Relaxed structures from a DFT study of interstitial H near the interface of h-BN on monolayer WSe2

They can include metastable forms and reference structures, such as a clean host or a free molecule. Learned potentials proposed many of the starting structures, and made any amorphous part.

A periodic cell (B84HN84Se32W16, charge +1), relaxed in r2SCAN+rVV10:
217
Lattice="13.1978 0 0 0 11.4296 0 0 0 16.7688" pbc="T T T"
Se 1.701 0.4 1.583
Se 5 0.405 1.586
Se 8.301 0.405 1.586
Se 11.599 0.4 1.583
Se 0.049 3.258 1.58
Se 3.347 3.26 1.583
Se 6.648 3.261 1.586
Se 9.949 3.26 1.582
Se 1.701 6.116 1.581
Se 4.998 6.115 1.586
Se 8.302 6.114 1.586
Se 11.6 6.116 1.581
Se 0.049 8.973 1.582
Se 3.346 8.974 1.586
Se 6.648 8.975 1.633
Se 9.949 8.974 1.586
W 1.699 2.306 3.246
W 4.997 2.308 3.249
W 8.301 2.309 3.249
W 11.599 2.307 3.246
W 0.052 5.163 3.245
W 3.35 5.163 3.248
W 9.951 5.163 3.248
W 1.699 8.021 3.248
W 11.6 8.021 3.248
W 0.052 10.878 3.247
W 6.651 5.166 3.252
W 4.984 8.013 3.259
W 8.314 8.013 3.26
W 3.352 10.879 3.251
W 6.651 10.898 3.259
W 9.95 10.879 3.251
Se 1.698 0.402 4.913
Se 4.997 0.407 4.921
Se 8.304 0.408 4.92
Se 11.602 0.402 4.913
Se 0.049 3.258 4.912
Se 3.345 3.26 4.913
Se 6.648 3.259 4.914
Se 9.951 3.26 4.913
Se 1.7 6.115 4.913
Se 4.996 6.111 4.921
Se 8.304 6.11 4.921
Se 11.601 6.115 4.913
Se 0.049 8.974 4.913
Se 3.341 8.974 4.92
Se 6.648 8.975 4.913
Se 9.954 8.975 4.92
B 0.134 1.244 8.341
B 6.732 1.244 8.349
N 1.547 1.517 8.349
N 12.388 2.332 8.343
B 6.261 3.693 8.35
B 12.86 3.692 8.343
N 1.077 3.965 8.346
N 11.917 4.781 8.344
B 1.547 5.326 8.345
N 2.962 5.597 8.344
N 9.561 5.597 8.346
B 12.388 6.142 8.347
B 3.433 6.958 8.347
B 10.032 6.958 8.347
N 2.019 10.495 8.349
B 11.446 11.041 8.348
N 12.861 11.312 8.341
B 2.49 0.427 8.35
B 9.089 0.427 8.353
N 3.904 0.699 8.357
N 10.502 0.699 8.354
N 8.146 1.517 8.355
B 4.375 2.06 8.364
B 10.974 2.06 8.36
N 5.789 2.332 8.351
B 2.019 2.877 8.36
B 8.619 2.877 8.363
N 3.433 3.148 8.382
N 10.032 3.148 8.381
N 7.676 3.966 8.353
B 3.904 4.508 8.358
B 10.504 4.508 8.357
N 5.319 4.781 8.351
B 8.147 5.326 8.351
B 5.789 6.142 8.356
N 0.604 6.414 8.351
N 7.203 6.414 8.361
N 4.847 7.231 8.359
N 11.446 7.231 8.351
B 1.075 7.775 8.361
B 7.675 7.775 8.37
N 2.49 8.046 8.35
N 9.088 8.046 8.355
B 5.319 8.592 8.371
B 11.918 8.592 8.363
N 0.134 8.863 8.382
N 6.733 8.863 8.395
B 2.962 9.407 8.351
B 9.561 9.407 8.353
N 4.376 9.68 8.359
N 10.975 9.68 8.353
B 0.605 10.223 8.357
B 7.204 10.223 8.367
N 8.618 10.495 8.355
B 4.847 11.041 8.354
N 6.262 11.312 8.352
N 2.488 0.431 11.616
N 9.087 0.431 11.621
B 3.901 0.704 11.616
B 10.502 0.704 11.611
N 0.131 1.248 11.612
N 6.73 1.247 11.622
B 1.545 1.52 11.61
B 8.145 1.52 11.613
N 4.373 2.064 11.616
N 10.973 2.064 11.611
B 5.787 2.336 11.612
B 12.387 2.336 11.608
N 2.017 2.88 11.612
N 8.616 2.88 11.612
B 3.43 3.152 11.61
B 10.03 3.152 11.607
N 6.259 3.696 11.615
N 12.858 3.697 11.61
B 1.074 3.969 11.608
B 7.673 3.968 11.611
N 3.902 4.513 11.615
N 10.501 4.513 11.612
B 5.315 4.784 11.614
B 11.916 4.785 11.608
N 1.546 5.33 11.612
N 8.144 5.329 11.621
B 2.959 5.601 11.612
B 9.559 5.601 11.614
N 5.788 6.146 11.63
N 12.387 6.146 11.611
B 0.603 6.418 11.609
B 7.202 6.416 11.627
N 3.431 6.962 11.623
N 10.03 6.963 11.622
B 4.844 7.233 11.627
B 11.445 7.235 11.612
N 1.075 7.779 11.614
N 7.673 7.779 11.65
B 2.488 8.051 11.615
B 9.089 8.051 11.627
N 11.915 8.595 11.615
B 0.132 8.868 11.61
B 6.731 8.867 11.635
N 2.96 9.412 11.623
N 9.559 9.412 11.631
B 4.372 9.685 11.628
B 10.975 9.684 11.615
N 0.603 10.228 11.613
N 7.202 10.228 11.65
B 2.016 10.501 11.613
B 8.618 10.501 11.627
N 4.845 11.044 11.631
N 11.444 11.044 11.615
B 6.258 11.318 11.627
B 12.859 11.317 11.61
N 5.317 8.595 11.65
N 10.036 3.148 14.843
N 0.132 8.862 14.847
B 2.488 0.428 14.878
B 9.099 0.441 14.862
N 3.907 0.699 14.875
N 10.506 0.701 14.868
B 0.135 1.243 14.889
B 6.738 1.26 14.864
N 1.55 1.515 14.884
N 8.15 1.519 14.86
B 4.377 2.063 14.863
B 10.98 2.062 14.865
N 5.792 2.336 14.868
N 12.391 2.331 14.887
B 2.021 2.876 14.872
B 8.626 2.88 14.853
N 3.436 3.149 14.85
B 6.266 3.695 14.87
B 12.864 3.69 14.887
N 1.079 3.963 14.886
N 7.68 3.965 14.863
B 3.904 4.507 14.867
B 10.511 4.504 14.866
N 5.321 4.785 14.877
N 11.921 4.779 14.883
B 1.546 5.322 14.88
B 8.158 5.315 14.864
N 2.962 5.596 14.877
N 9.566 5.595 14.872
B 5.788 6.136 14.88
B 12.392 6.138 14.877
N 0.605 6.412 14.875
N 7.208 6.412 14.875
B 10.046 6.948 14.87
B 3.418 6.953 14.869
N 4.843 7.231 14.875
N 11.449 7.229 14.87
B 7.716 7.73 14.915
B 1.07 7.772 14.861
N 2.487 8.046 14.868
N 9.093 8.043 14.881
B 5.259 8.581 14.91
B 11.92 8.589 14.864
B 2.946 9.406 14.867
B 9.571 9.409 14.884
N 4.372 9.68 14.876
N 10.973 9.679 14.879
B 0.601 10.223 14.87
B 7.226 10.283 14.914
N 2.017 10.495 14.875
N 8.621 10.5 14.878
B 4.842 11.048 14.882
B 11.449 11.042 14.88
N 6.264 11.318 14.881
N 12.86 11.311 14.888
N 6.733 8.864 15.153
H 6.725 8.872 16.22

A periodic cell (B84HN84Se32W16, charge -1), relaxed in r2SCAN+rVV10:
217
Lattice="13.1978 0 0 0 11.4296 0 0 0 16.7688" pbc="T T T"
H 5.756 9.836 0.455
Se 6.939 9.159 1.409
Se 2.095 0.525 1.569
Se 5.393 0.527 1.554
Se 8.715 0.518 1.574
Se 11.991 0.514 1.585
Se 0.452 3.379 1.576
Se 3.757 3.384 1.573
Se 7.052 3.383 1.579
Se 10.35 3.388 1.585
Se 2.097 6.242 1.576
Se 5.414 6.228 1.574
Se 11.997 6.24 1.599
Se 8.7 6.28 1.606
Se 0.441 9.095 1.581
Se 3.74 9.095 1.558
Se 10.311 9.067 1.606
W 2.108 2.428 3.237
W 5.401 2.43 3.244
W 8.698 2.424 3.241
W 12.004 2.426 3.243
W 0.458 5.28 3.248
W 3.751 5.29 3.236
W 2.095 8.143 3.247
W 5.425 8.169 3.199
W 0.454 11 3.243
W 3.751 10.998 3.222
W 7.038 10.966 3.197
W 7.069 5.285 3.251
W 10.348 5.283 3.261
W 8.712 8.134 3.337
W 12.001 8.147 3.263
W 10.351 10.976 3.252
Se 2.112 0.521 4.9
Se 5.41 0.508 4.885
Se 8.69 0.51 4.894
Se 11.998 0.522 4.906
Se 0.457 3.371 4.907
Se 3.758 3.387 4.902
Se 7.049 3.372 4.907
Se 10.352 3.366 4.909
Se 2.109 6.238 4.908
Se 5.407 6.249 4.891
Se 8.704 6.212 4.948
Se 12.009 6.231 4.916
Se 0.462 9.101 4.916
Se 3.768 9.091 4.886
Se 7.035 9.106 4.912
Se 10.371 9.096 4.95
B 2.384 0.384 8.338
B 8.983 0.384 8.344
N 3.799 0.656 8.337
B 0.028 1.2 8.347
B 6.627 1.2 8.338
B 4.27 2.017 8.341
N 5.684 2.289 8.331
N 12.283 2.289 8.344
B 6.156 3.65 8.342
N 5.213 4.738 8.342
B 5.684 6.099 8.341
N 7.098 6.371 8.348
B 3.328 6.915 8.341
N 4.741 7.188 8.35
N 2.384 8.004 8.336
N 8.983 8.004 8.349
B 2.857 9.365 8.341
N 1.913 10.453 8.342
N 8.512 10.453 8.348
B 4.742 10.997 8.345
N 10.397 0.656 8.35
N 1.441 1.473 8.351
N 8.04 1.473 8.351
B 10.868 2.017 8.354
B 1.913 2.834 8.363
B 8.512 2.834 8.366
N 3.327 3.105 8.371
N 9.926 3.105 8.383
B 12.755 3.65 8.352
N 0.971 3.923 8.37
N 7.57 3.923 8.369
B 3.799 4.465 8.353
B 10.397 4.465 8.368
N 11.812 4.738 8.356
B 1.442 5.283 8.355
B 8.041 5.283 8.359
N 2.857 5.554 8.355
N 9.456 5.554 8.372
B 12.283 6.099 8.353
N 0.499 6.371 8.351
B 9.926 6.915 8.357
N 11.34 7.188 8.367
B 0.97 7.732 8.352
B 7.569 7.732 8.354
B 5.213 8.549 8.361
B 11.811 8.549 8.377
N 0.027 8.82 8.383
N 6.626 8.82 8.378
B 9.456 9.365 8.356
N 4.271 9.638 8.362
N 10.87 9.638 8.384
B 0.499 10.18 8.36
B 7.098 10.18 8.356
B 11.341 10.997 8.362
N 6.156 11.269 8.351
N 12.755 11.269 8.362
N 2.379 0.391 11.609
N 8.978 0.391 11.613
B 3.794 0.663 11.604
B 10.392 0.663 11.62
N 0.023 1.207 11.622
N 6.622 1.207 11.603
B 1.437 1.479 11.617
B 8.036 1.479 11.611
N 4.265 2.024 11.607
N 10.864 2.023 11.624
B 5.679 2.296 11.606
B 12.278 2.296 11.625
N 1.908 2.84 11.618
N 8.507 2.84 11.617
B 3.322 3.112 11.613
B 9.921 3.112 11.623
N 6.15 3.656 11.611
N 12.749 3.656 11.627
B 0.966 3.929 11.623
B 7.565 3.929 11.615
N 3.794 4.473 11.613
N 10.393 4.473 11.626
B 5.208 4.745 11.611
B 11.806 4.745 11.627
N 1.437 5.289 11.621
N 8.036 5.289 11.617
B 2.851 5.561 11.615
B 9.45 5.561 11.622
N 5.679 6.106 11.608
N 12.278 6.106 11.627
B 0.494 6.378 11.623
B 7.093 6.378 11.611
N 3.322 6.922 11.61
N 9.921 6.922 11.622
B 4.736 7.194 11.605
B 11.335 7.194 11.625
N 0.966 7.738 11.619
N 7.565 7.738 11.607
B 2.38 8.011 11.611
B 8.978 8.011 11.615
N 5.208 8.555 11.598
N 11.807 8.555 11.624
B 0.023 8.827 11.621
B 6.622 8.827 11.601
N 2.851 9.371 11.604
N 9.45 9.371 11.615
B 4.265 9.643 11.599
B 10.864 9.643 11.621
N 0.494 10.188 11.618
N 7.093 10.188 11.6
B 1.908 10.46 11.611
B 8.507 10.46 11.609
N 4.736 11.004 11.596
N 11.335 11.004 11.622
B 6.15 11.276 11.599
B 12.749 11.276 11.621
B 5.208 8.556 14.822
N 6.623 8.825 14.798
N 4.265 9.643 14.803
B 7.093 10.186 14.824
B 4.738 11.002 14.831
N 6.152 11.276 14.811
B 2.381 0.39 14.88
B 8.978 0.39 14.882
N 3.795 0.662 14.864
N 10.393 0.662 14.896
B 0.024 1.206 14.901
B 6.622 1.206 14.857
N 1.437 1.479 14.884
N 8.036 1.479 14.868
B 4.265 2.022 14.87
B 10.864 2.023 14.898
N 5.679 2.295 14.877
N 12.278 2.295 14.911
B 1.909 2.84 14.874
B 8.507 2.839 14.872
N 3.322 3.111 14.857
N 9.921 3.111 14.872
B 6.152 3.656 14.882
B 12.751 3.656 14.904
N 0.967 3.929 14.879
N 7.566 3.929 14.868
B 3.795 4.471 14.877
B 10.393 4.471 14.893
N 5.208 4.744 14.884
N 11.807 4.744 14.907
B 1.438 5.289 14.891
B 8.037 5.289 14.883
N 2.853 5.56 14.88
N 9.451 5.56 14.888
B 5.68 6.106 14.88
B 12.278 6.105 14.908
N 0.495 6.377 14.902
N 7.094 6.377 14.877
B 3.324 6.921 14.88
B 9.922 6.921 14.896
N 4.737 7.195 14.859
N 11.335 7.194 14.896
B 0.966 7.738 14.889
B 7.565 7.738 14.858
N 2.38 8.01 14.882
N 8.979 8.01 14.881
B 11.807 8.554 14.883
N 0.023 8.825 14.867
B 2.853 9.371 14.858
B 9.451 9.37 14.879
N 10.865 9.643 14.875
B 0.495 10.186 14.881
N 1.909 10.458 14.876
N 8.507 10.458 14.864
B 11.336 11.003 14.891
N 12.751 11.275 14.888

A periodic cell (B84HN84Se32W16, charge +1), relaxed in r2SCAN+rVV10:
217
Lattice="13.1978 0 0 0 11.4296 0 0 0 16.7688" pbc="T T T"
Se 0.35 0.437 1.584
Se 3.646 0.429 1.588
Se 6.949 0.436 1.595
Se 10.249 0.431 1.585
Se 2.002 3.29 1.587
Se 5.296 3.294 1.607
Se 8.605 3.292 1.591
Se 11.899 3.291 1.584
Se 0.349 6.145 1.585
Se 3.648 6.156 1.587
Se 6.949 6.15 1.586
Se 10.25 6.152 1.585
Se 1.999 9.007 1.583
Se 5.302 9.007 1.587
Se 8.601 9.007 1.583
Se 11.903 9.005 1.583
W 0.352 2.341 3.25
W 11.898 5.195 3.249
W 0.353 8.052 3.248
W 10.252 8.057 3.248
W 1.998 10.91 3.25
W 11.901 10.91 3.248
W 3.645 2.332 3.256
W 6.957 2.341 3.26
W 10.253 2.336 3.251
W 2.003 5.196 3.251
W 5.3 5.207 3.253
W 8.601 5.199 3.252
W 3.651 8.058 3.251
W 6.954 8.055 3.25
W 5.298 10.911 3.254
W 8.602 10.91 3.251
Se 0.349 0.437 4.915
Se 3.644 0.429 4.92
Se 6.951 0.435 4.919
Se 10.249 0.43 4.916
Se 2 3.291 4.918
Se 5.298 3.295 4.917
Se 8.607 3.293 4.919
Se 11.899 3.292 4.917
Se 0.348 6.146 4.914
Se 3.648 6.156 4.918
Se 6.949 6.151 4.918
Se 10.251 6.154 4.915
Se 1.998 9.007 4.917
Se 5.303 9.005 4.917
Se 8.602 9.007 4.917
Se 11.903 9.005 4.914
N 1.941 1.5 8.349
N 12.782 2.316 8.349
N 12.31 4.766 8.343
N 5.24 7.215 8.35
N 11.839 7.214 8.342
N 2.884 8.031 8.349
N 9.483 8.031 8.348
B 12.31 8.575 8.348
N 0.526 8.847 8.343
N 2.412 10.481 8.345
N 9.011 10.481 8.347
B 2.884 0.412 8.357
B 9.483 0.411 8.357
N 4.298 0.684 8.381
N 10.897 0.684 8.373
B 0.527 1.227 8.356
B 7.126 1.227 8.366
N 8.54 1.5 8.355
B 4.769 2.044 8.365
B 11.368 2.044 8.356
N 6.183 2.316 8.364
B 2.411 2.861 8.357
B 9.011 2.861 8.359
N 3.826 3.132 8.357
N 10.425 3.132 8.35
B 0.055 3.677 8.351
B 6.654 3.677 8.362
N 1.469 3.95 8.368
N 8.068 3.95 8.376
B 4.297 4.493 8.361
B 10.896 4.493 8.354
N 5.712 4.766 8.355
B 1.941 5.31 8.374
B 8.54 5.31 8.377
N 3.355 5.581 8.377
N 9.954 5.581 8.374
B 6.184 6.127 8.359
B 12.783 6.126 8.35
N 0.999 6.399 8.37
N 7.598 6.399 8.376
B 3.826 6.942 8.358
B 10.425 6.942 8.354
B 1.47 7.759 8.352
B 8.069 7.759 8.356
B 5.711 8.576 8.355
N 7.125 8.847 8.35
B 3.355 9.392 8.352
B 9.954 9.392 8.35
N 4.768 9.665 8.37
N 11.367 9.664 8.364
B 0.998 10.208 8.351
B 7.597 10.208 8.358
B 5.24 11.024 8.38
B 11.839 11.024 8.371
N 0.055 11.296 8.372
N 6.654 11.296 8.383
N 2.882 0.415 11.628
N 9.481 0.415 11.63
B 4.295 0.686 11.633
B 10.897 0.687 11.618
N 0.526 1.232 11.618
B 1.939 1.504 11.62
B 8.541 1.504 11.635
N 11.367 2.048 11.621
B 6.182 2.32 11.642
B 12.781 2.321 11.615
N 2.411 2.865 11.629
N 9.01 2.864 11.639
B 3.823 3.138 11.633
B 10.426 3.137 11.621
N 0.054 3.681 11.618
B 1.468 3.954 11.618
B 8.069 3.954 11.634
N 4.296 4.497 11.637
N 10.896 4.497 11.62
B 5.709 4.771 11.633
B 12.31 4.77 11.614
N 1.94 5.314 11.621
N 8.539 5.313 11.628
B 3.352 5.587 11.621
B 9.954 5.586 11.617
N 6.181 6.13 11.628
N 12.781 6.13 11.616
B 0.996 6.403 11.614
B 7.596 6.403 11.619
N 3.825 6.946 11.621
N 10.424 6.947 11.616
B 5.238 7.219 11.618
B 11.838 7.219 11.612
N 1.468 7.763 11.616
N 8.067 7.763 11.618
B 2.881 8.035 11.615
B 9.482 8.035 11.613
N 5.71 8.579 11.621
N 12.309 8.579 11.614
B 0.525 8.851 11.612
B 7.124 8.851 11.618
N 3.353 9.396 11.62
N 9.952 9.396 11.617
B 4.767 9.666 11.62
B 11.367 9.668 11.612
N 0.997 10.212 11.616
N 7.596 10.212 11.629
B 2.41 10.483 11.617
B 9.011 10.484 11.621
N 5.239 11.028 11.637
N 11.838 11.029 11.616
B 0.054 11.3 11.613
B 6.653 11.299 11.634
N 7.124 1.232 11.656
N 4.768 2.048 11.655
N 6.653 3.68 11.656
B 2.871 0.406 14.87
B 9.499 0.4 14.88
N 4.298 0.685 14.872
N 10.902 0.681 14.861
B 0.523 1.224 14.874
N 1.94 1.499 14.878
N 8.546 1.496 14.914
B 4.709 2.033 14.942
B 11.372 2.041 14.882
N 12.782 2.314 14.886
B 2.397 2.86 14.874
B 9.022 2.862 14.902
N 3.824 3.132 14.9
N 10.424 3.131 14.896
B 0.053 3.676 14.883
B 6.679 3.737 14.947
N 1.468 3.949 14.865
N 8.071 3.953 14.879
B 4.294 4.501 14.895
B 10.9 4.495 14.883
N 5.716 4.771 14.901
N 12.311 4.764 14.894
B 1.94 5.31 14.865
B 8.551 5.323 14.85
N 3.36 5.58 14.868
N 9.958 5.582 14.856
B 6.191 6.143 14.869
B 12.786 6.125 14.887
N 1.003 6.397 14.871
N 7.603 6.401 14.85
B 3.83 6.945 14.879
B 10.433 6.943 14.877
N 5.245 7.219 14.88
N 11.844 7.213 14.894
B 1.473 7.758 14.885
B 8.078 7.761 14.867
N 2.889 8.031 14.889
N 9.489 8.03 14.88
B 5.717 8.578 14.875
B 12.315 8.573 14.887
N 0.531 8.845 14.893
N 7.131 8.847 14.874
B 3.356 9.391 14.882
B 9.964 9.387 14.879
N 4.773 9.669 14.871
N 11.373 9.662 14.871
B 0.998 10.204 14.88
B 7.611 10.197 14.873
N 2.414 10.479 14.883
N 9.017 10.478 14.884
B 5.241 11.018 14.874
B 11.845 11.02 14.861
N 0.058 11.293 14.861
N 6.66 11.294 14.878
B 7.17 1.18 14.96
N 6.186 2.316 15.222
H 6.157 2.342 16.269

A periodic cell (B84HN84Se32W16, charge +1), relaxed in r2SCAN+rVV10:
217
Lattice="13.1978 0 0 0 11.4296 0 0 0 16.7688" pbc="T T T"
Se 0.335 0.769 1.584
Se 3.631 0.768 1.586
Se 6.933 0.775 1.587
Se 10.233 0.769 1.585
Se 1.988 3.624 1.583
Se 5.283 3.625 1.584
Se 8.589 3.626 1.585
Se 11.885 3.623 1.582
Se 0.333 6.481 1.583
Se 3.632 6.484 1.585
Se 6.932 6.479 1.591
Se 10.236 6.483 1.585
Se 1.984 9.338 1.583
Se 5.285 9.343 1.594
Se 8.589 9.342 1.6
Se 11.89 9.339 1.585
W 0.338 2.674 3.248
W 3.636 2.672 3.249
W 6.937 2.677 3.25
W 10.238 2.672 3.249
W 1.985 5.53 3.248
W 11.883 5.528 3.248
W 0.339 8.385 3.249
W 1.985 11.243 3.249
W 11.884 11.245 3.249
W 5.281 5.529 3.251
W 8.588 5.531 3.251
W 3.634 8.386 3.251
W 6.935 8.385 3.258
W 10.243 8.384 3.252
W 5.286 11.251 3.252
W 8.583 11.252 3.253
Se 0.335 0.77 4.913
Se 3.631 0.768 4.916
Se 6.933 0.775 4.918
Se 10.233 0.769 4.916
Se 1.988 3.625 4.914
Se 5.283 3.625 4.917
Se 8.59 3.626 4.915
Se 11.885 3.624 4.915
Se 0.333 6.48 4.914
Se 3.632 6.484 4.916
Se 6.931 6.479 4.917
Se 10.236 6.483 4.917
Se 1.984 9.338 4.917
Se 5.285 9.341 4.917
Se 8.587 9.34 4.916
Se 11.89 9.34 4.916
B 0.531 1.135 8.347
N 1.945 1.408 8.345
B 11.373 1.952 8.349
N 12.787 2.224 8.343
N 3.831 3.04 8.343
N 10.429 3.04 8.341
B 10.901 4.401 8.349
N 11.844 7.123 8.348
N 0.531 8.755 8.343
B 2.889 0.32 8.359
B 9.488 0.32 8.362
N 4.303 0.591 8.375
N 10.902 0.591 8.372
B 7.13 1.135 8.355
N 8.544 1.408 8.351
B 4.774 1.952 8.354
N 6.188 2.224 8.351
B 2.416 2.769 8.352
B 9.015 2.769 8.355
B 0.06 3.585 8.355
B 6.659 3.585 8.362
N 1.473 3.857 8.373
N 8.072 3.857 8.379
B 4.302 4.401 8.352
N 5.716 4.674 8.36
N 12.315 4.674 8.352
B 1.945 5.217 8.37
B 8.544 5.217 8.376
N 3.359 5.489 8.362
N 9.958 5.489 8.363
B 6.188 6.034 8.366
B 12.787 6.034 8.356
N 1.004 6.306 8.37
N 7.603 6.306 8.381
B 3.83 6.85 8.355
B 10.43 6.85 8.354
N 5.245 7.123 8.357
B 1.474 7.666 8.352
B 8.073 7.666 8.362
N 2.888 7.939 8.351
N 9.487 7.939 8.356
B 5.715 8.483 8.365
B 12.314 8.483 8.355
N 7.13 8.755 8.358
B 3.359 9.3 8.364
B 9.959 9.3 8.366
N 4.773 9.572 8.386
N 11.372 9.572 8.379
B 1.003 10.116 8.35
B 7.602 10.116 8.361
N 2.417 10.389 8.357
N 9.016 10.389 8.364
B 5.245 10.932 8.379
B 11.844 10.932 8.371
N 0.06 11.204 8.359
N 6.659 11.204 8.37
N 2.885 0.323 11.622
N 9.484 0.323 11.628
B 4.298 0.596 11.623
B 10.9 0.596 11.616
N 0.529 1.14 11.616
N 7.127 1.139 11.63
B 1.942 1.412 11.614
B 8.542 1.412 11.62
N 4.771 1.956 11.623
N 11.37 1.956 11.615
B 6.184 2.228 11.619
B 12.784 2.228 11.611
N 2.414 2.772 11.617
N 9.013 2.772 11.618
B 3.827 3.044 11.616
B 10.428 3.044 11.612
N 0.057 3.589 11.614
N 6.656 3.588 11.623
B 1.471 3.861 11.612
B 8.07 3.86 11.617
N 4.299 4.405 11.622
N 10.898 4.405 11.616
B 5.713 4.676 11.622
B 12.313 4.677 11.611
N 1.943 5.222 11.617
N 8.541 5.221 11.629
B 3.356 5.493 11.619
B 9.956 5.493 11.619
N 6.185 6.038 11.639
N 12.784 6.038 11.616
B 1 6.31 11.614
B 7.599 6.308 11.634
N 3.829 6.854 11.631
N 10.427 6.854 11.629
B 5.241 7.125 11.636
B 11.842 7.126 11.617
N 1.472 7.671 11.62
B 2.885 7.943 11.623
B 9.486 7.942 11.634
N 12.313 8.487 11.621
B 0.529 8.759 11.616
B 7.128 8.759 11.643
N 3.357 9.304 11.632
N 9.956 9.303 11.638
B 4.769 9.576 11.636
B 11.372 9.576 11.621
N 1 10.12 11.619
B 2.413 10.393 11.619
B 9.015 10.393 11.634
N 5.242 10.936 11.64
N 11.841 10.936 11.62
B 0.058 11.209 11.614
B 6.655 11.21 11.635
N 8.07 7.671 11.656
N 5.714 8.487 11.658
N 7.599 10.119 11.656
N 8.074 3.856 14.846
B 2.885 0.318 14.882
B 9.496 0.332 14.867
N 4.305 0.588 14.873
N 10.903 0.591 14.857
B 0.531 1.133 14.889
B 7.134 1.15 14.874
N 1.946 1.405 14.895
N 8.546 1.409 14.874
B 4.774 1.953 14.885
B 11.377 1.952 14.878
N 6.189 2.227 14.88
N 12.788 2.221 14.891
B 2.416 2.766 14.886
B 9.021 2.77 14.867
N 3.832 3.038 14.896
N 10.431 3.038 14.884
B 0.062 3.581 14.879
B 6.661 3.586 14.869
N 1.474 3.853 14.865
B 4.3 4.399 14.887
B 10.907 4.396 14.877
N 5.718 4.677 14.886
N 12.317 4.671 14.879
B 1.942 5.212 14.863
B 8.554 5.205 14.852
N 3.357 5.485 14.873
N 9.96 5.485 14.865
B 6.185 6.027 14.897
B 12.789 6.028 14.874
N 1.003 6.302 14.864
N 7.605 6.304 14.878
B 3.814 6.843 14.883
B 10.442 6.838 14.879
N 5.24 7.121 14.914
N 11.845 7.119 14.883
B 1.467 7.662 14.88
N 2.884 7.936 14.883
N 9.489 7.934 14.908
B 12.314 8.479 14.882
N 0.527 8.752 14.892
B 3.342 9.297 14.871
B 9.966 9.3 14.894
N 4.769 9.569 14.878
N 11.367 9.569 14.867
B 0.997 10.113 14.884
N 2.413 10.387 14.877
N 9.016 10.391 14.896
B 5.238 10.937 14.882
B 11.844 10.932 14.865
N 0.057 11.201 14.879
N 6.66 11.206 14.89
B 8.114 7.618 14.957
B 5.652 8.471 14.963
B 7.622 10.175 14.956
N 7.129 8.755 15.238
H 7.145 8.765 16.283
